According to DFT (r2SCAN), defect complex of N_O and H near the interface of amorphous Al2O3 on amorphous InGaZnO4 (within non-crystalline InGaZnO4, 0.6 Å from interface no. 2) (remark: one site in one model; includes a wider rearrangement of the stack; an unsure charge correction; its depth differs with its charge; the passivant doesn't stay bonded at the defect; not checked against measurements) has a H binding energy relative to interstitial H 4.7 Å into a-InGaZnO4, positive if bound, E_F at the VBM of a-InGaZnO4 of -0.77 eV.